Simulation summary

Q: What does r2SCAN give for Al3Ge2La3Ni (P-62m)?
A: The mean density of states in a window of roughly ±0.2 eV centred on E_F is 0.542 states/eV per atom.